Tl2TiF6 (P-3m1), gap: HSE06, wavelength: 225, thickness: 500 by r²SCAN+rVV10 -> theoretical Kane energy E_P of the lowest direct interband transition 0.33 eV
MgZn2P2 (P-3m1) by DFT-r2SCAN -> theoretical Kane energy E_P of the lowest direct interband transition 0.00 eV
MoTeSe (P6̄m2) by DFT-r2SCAN -> theoretical Kane energy E_P of the lowest direct interband transition 0.04 eV
Sb₂As₂Se₅I₂ (C2), gap: HSE06, wavelength: 589, thickness: 500 by r²SCAN+rVV10 -> theoretical Kane energy E_P of the lowest direct interband transition 0.26 eV
Mg₂HgTe₃ (P3m1) by r²SCAN+rVV10 -> theoretical Kane energy E_P of the lowest direct interband transition 7.59 eV, theoretical energy of the absorption threshold above the fundamental gap 0.05 eV
Rb2Hg3Sn2F12 (C2/m) by r²SCAN+rVV10 -> theoretical Kane energy E_P of the lowest direct interband transition 2.63 eV
Hf₂Ge₂Te₅Se (Cm), gap: G0W0, wavelength: 1064, thickness: 500 by r²SCAN+rVV10 -> theoretical Kane energy E_P of the lowest direct interband transition 0.01 eV
LiAlGe₂As₄ (I4̄) by r²SCAN+rVV10 -> theoretical Kane energy E_P of the lowest direct interband transition 2.85 eV
Ba₂UO₂I₂F₄ (I4/mmm) by DFT-r2SCAN -> theoretical Kane energy E_P of the lowest direct interband transition 0.00 eV
LiAgSr2O4 (P4/mmm) by DFT-r2SCAN -> theoretical Kane energy E_P of the lowest direct interband transition 0.00 eV, theoretical energy of the absorption threshold above the fundamental gap 0.88 eV
HgZn₃Ge₂S₈ (C2) by DFT-r2SCAN -> theoretical Kane energy E_P of the lowest direct interband transition 4.85 eV
thallium antimony sulfide (Pm), gap: HSE06, wavelength: 589, thickness: 500 by DFT-r2SCAN -> theoretical Kane energy E_P of the lowest direct interband transition 0.95 eV
SrInAsO (R3m) by DFT-r2SCAN -> theoretical Kane energy E_P of the lowest direct interband transition 7.14 eV, theoretical energy of the absorption threshold above the fundamental gap 0.05 eV
Na₂GeAs₂ (Ibam) by r²SCAN+rVV10 -> theoretical Kane energy E_P of the lowest direct interband transition 0.00 eV, theoretical energy of the absorption threshold above the fundamental gap 0.69 eV
K₃SBr (Pm3̄m) by r²SCAN+rVV10 -> theoretical Kane energy E_P of the lowest direct interband transition 1.48 eV
CsBrF (I4/mmm), gap: HSE06, wavelength: 589, thickness: 500 by DFT-r2SCAN -> theoretical Kane energy E_P of the lowest direct interband transition 0.02 eV